monoclinic La4SbTe2Se [P2/m, monoclinic], at 300 K / r²SCAN+rVV10 (remark: metallic, and in good metals electrons carry most of the heat; the lattice part leaves out scattering by electrons, so may be too high) / lattice thermal conductivity (a): 15 W/(m K) / lattice thermal conductivity (b): 16 W/(m K) / lattice thermal conductivity (c): 15 W/(m K)